Computed values

[r2SCAN+rVV10] HfNF (space group P4/mmm), face: (0 0 1): area-averaged γ of the equilibrium crystal shape (ECS) = 1.43 J/m², area fraction of the dominant facet family in the Wulff shape = 41 %, particle flatness (Wulff model) = 1.22, elongation ratio of the Wulff shape = 1, equilibrium morphology sphericity = 0.91, E_form (5 nm NP) = -2.602 eV atom⁻¹
[r2SCAN+rVV10] orthorhombic As1 Rb1 S6 (space group Pmn2_1): area-averaged γ of the equilibrium crystal shape (ECS) = 0.16 J/m², area fraction of the dominant facet family in the Wulff shape = 35 %
[r²SCAN] monoclinic Ca2 Mo1 O12 Re2 (space group C2/c): area-averaged γ of the equilibrium crystal shape (ECS) = 0.30 J/m², area fraction of the dominant facet family in the Wulff shape = 68 %, particle flatness (Wulff model) = 1.55, elongation ratio of the Wulff shape = 1.23, E_form (5 nm NP) = -2.306 eV atom⁻¹
[PBEsol] trigonal Ba6 Cs1 O18 Ru4 Ti1 (space group P-3m1), face: (0 0 1): area-averaged γ of the equilibrium crystal shape (ECS) = 0.44 J/m², area fraction of the dominant facet family in the Wulff shape = 59 %, particle flatness (Wulff model) = 2.94, elongation ratio of the Wulff shape = 1, equilibrium morphology sphericity = 0.74, E_form (5 nm NP) = -2.053 eV atom⁻¹
[PBEsol] tetragonal As1 Sn1 Sr1 (space group P4/nmm): area-averaged γ of the equilibrium crystal shape (ECS) = 0.38 J/m², area fraction of the dominant facet family in the Wulff shape = 62 %, particle flatness (Wulff model) = 1.24, elongation ratio of the Wulff shape = 1, equilibrium morphology sphericity = 0.80, E_form (5 nm NP) = -0.659 eV atom⁻¹
[r2SCAN+rVV10] tetragonal S4 Se5 Ta21 (space group P4): area-averaged γ of the equilibrium crystal shape (ECS) = 0.93 J/m², area fraction of the dominant facet family in the Wulff shape = 67 %, particle flatness (Wulff model) = 4.06, elongation ratio of the Wulff shape = 1, equilibrium morphology sphericity = 0.67, E_form (5 nm NP) = -0.300 eV atom⁻¹
[r²SCAN] CaN4 (space group Cmmm): area-averaged γ of the equilibrium crystal shape (ECS) = 0.26 J/m², area fraction of the dominant facet family in the Wulff shape = 41 %, particle flatness (Wulff model) = 1.22, elongation ratio of the Wulff shape = 1.27, E_form (5 nm NP) = -0.290 eV atom⁻¹
[r²SCAN] orthorhombic Se1 Si4 Zr3 (space group Pmmn): area-averaged γ of the equilibrium crystal shape (ECS) = 0.59 J/m², area fraction of the dominant facet family in the Wulff shape = 74 %, particle flatness (Wulff model) = 5.32, elongation ratio of the Wulff shape = 1.14, equilibrium morphology sphericity = 0.59, E_form (5 nm NP) = -0.801 eV atom⁻¹
[r²SCAN] Mg16O15 (space group Pmmm): area-averaged γ of the equilibrium crystal shape (ECS) = 0.32 J/m², area fraction of the dominant facet family in the Wulff shape = 79 %, particle flatness (Wulff model) = 7.68, elongation ratio of the Wulff shape = 1.01, equilibrium morphology sphericity = 0.49, E_form (5 nm NP) = -2.697 eV atom⁻¹
[r2SCAN+rVV10] rhombohedral Cl1 Cs2 La1 O12 Sb4 (space group R-3): area-averaged γ of the equilibrium crystal shape (ECS) = 0.59 J/m², area fraction of the dominant facet family in the Wulff shape = 51 %, particle flatness (Wulff model) = 2.82, elongation ratio of the Wulff shape = 1, equilibrium morphology sphericity = 0.79, E_form (5 nm NP) = -1.947 eV atom⁻¹
[r2SCAN+rVV10] orthorhombic Cs1 O6 Ti3 (space group Immm): area-averaged γ of the equilibrium crystal shape (ECS) = 0.68 J/m², area fraction of the dominant facet family in the Wulff shape = 37 %, particle flatness (Wulff model) = 1.97, elongation ratio of the Wulff shape = 1.39, equilibrium morphology sphericity = 0.82, E_form (5 nm NP) = -3.083 eV atom⁻¹
[r²SCAN] trigonal B2 Cs1 Nb6 O11 (space group P-3m1), face: (0 0 1): area-averaged γ of the equilibrium crystal shape (ECS) = 0.50 J/m², area fraction of the dominant facet family in the Wulff shape = 70 %, particle flatness (Wulff model) = 5.61, elongation ratio of the Wulff shape = 1, equilibrium morphology sphericity = 0.59, E_form (5 nm NP) = -2.286 eV atom⁻¹
[r²SCAN] monoclinic As1 Ge1 K1 La4 O5 Zn2 (space group P2_1/m): area-averaged γ of the equilibrium crystal shape (ECS) = 0.61 J/m², area fraction of the dominant facet family in the Wulff shape = 32 %, particle flatness (Wulff model) = 1.49, elongation ratio of the Wulff shape = 1.03, equilibrium morphology sphericity = 0.86, E_form (5 nm NP) = -2.326 eV atom⁻¹
[r2SCAN+U] KCuCr2O4 (space group P-3m1): area-averaged γ of the equilibrium crystal shape (ECS) = 0.87 J/m², area fraction of the dominant facet family in the Wulff shape = 56 %, particle flatness (Wulff model) = 1.06, elongation ratio of the Wulff shape = 1, equilibrium morphology sphericity = 0.87, E_form (5 nm NP) = -1.857 eV atom⁻¹
[r2SCAN+rVV10] triclinic Rb2 Sn1 Te3 (space group P-1): area-averaged γ of the equilibrium crystal shape (ECS) = 0.20 J/m², area fraction of the dominant facet family in the Wulff shape = 17 %, particle flatness (Wulff model) = 1.27, elongation ratio of the Wulff shape = 1.23, equilibrium morphology sphericity = 0.90, E_form (5 nm NP) = -0.755 eV atom⁻¹
[r²SCAN] orthorhombic In1 La2 Ni2 (space group Cmmm): area-averaged γ of the equilibrium crystal shape (ECS) = 0.94 J/m², area fraction of the dominant facet family in the Wulff shape = 30 %, particle flatness (Wulff model) = 1.03, elongation ratio of the Wulff shape = 1.07, equilibrium morphology sphericity = 0.94, E_form (5 nm NP) = -0.279 eV atom⁻¹
[r²SCAN] V7S12 (space group C2/m): area-averaged γ of the equilibrium crystal shape (ECS) = 0.25 J/m², area fraction of the dominant facet family in the Wulff shape = 47 %, particle flatness (Wulff model) = 1.73, elongation ratio of the Wulff shape = 1.49, equilibrium morphology sphericity = 0.80, E_form (5 nm NP) = -1.065 eV atom⁻¹
[r²SCAN] hexagonal O1 Sc3 (space group P6_3/mcm): area-averaged γ of the equilibrium crystal shape (ECS) = 1.36 J/m², area fraction of the dominant facet family in the Wulff shape = 53 %, particle flatness (Wulff model) = 1, elongation ratio of the Wulff shape = 1.1, equilibrium morphology sphericity = 0.96, E_form (5 nm NP) = -1.382 eV atom⁻¹
[r²SCAN] orthorhombic Si4 Sr1 Y3 (space group Pmmn): area-averaged γ of the equilibrium crystal shape (ECS) = 0.63 J/m², area fraction of the dominant facet family in the Wulff shape = 55 %, particle flatness (Wulff model) = 2.4, elongation ratio of the Wulff shape = 1.28, equilibrium morphology sphericity = 0.75, E_form (5 nm NP) = -0.645 eV atom⁻¹
[r2SCAN+rVV10] rhombohedral Cs1 In11 Ni9 Rb1 (space group R3m): area-averaged γ of the equilibrium crystal shape (ECS) = 0.30 J/m², area fraction of the dominant facet family in the Wulff shape = 82 %, particle flatness (Wulff model) = 8.41, elongation ratio of the Wulff shape = 1, equilibrium morphology sphericity = 0.48
[r²SCAN] CsBa2Ta2O6(BO3) (space group P-421m): area-averaged γ of the equilibrium crystal shape (ECS) = 0.49 J/m², area fraction of the dominant facet family in the Wulff shape = 59 %, particle flatness (Wulff model) = 2.76, elongation ratio of the Wulff shape = 1, equilibrium morphology sphericity = 0.75, E_form (5 nm NP) = -2.947 eV atom⁻¹
[r2SCAN+rVV10] K2Si7As6 (space group C2/m): area-averaged γ of the equilibrium crystal shape (ECS) = 0.43 J/m², area fraction of the dominant facet family in the Wulff shape = 43 %, particle flatness (Wulff model) = 1.34, elongation ratio of the Wulff shape = 2.11, equilibrium morphology sphericity = 0.77, E_form (5 nm NP) = -0.161 eV atom⁻¹
[r²SCAN] scheelite-type BaWO4: area-averaged γ of the equilibrium crystal shape (ECS) = 0.52 J/m², area fraction of the dominant facet family in the Wulff shape = 41 %, particle flatness (Wulff model) = 1.18, elongation ratio of the Wulff shape = 1, equilibrium morphology sphericity = 0.93, E_form (5 nm NP) = -2.805 eV atom⁻¹
[r²SCAN] trigonal Al7 Ba2 Te1 Zr2 (space group P-3m1): area-averaged γ of the equilibrium crystal shape (ECS) = 0.82 J/m², area fraction of the dominant facet family in the Wulff shape = 21 %, particle flatness (Wulff model) = 1.44, elongation ratio of the Wulff shape = 1, equilibrium morphology sphericity = 0.93, E_form (5 nm NP) = -0.496 eV atom⁻¹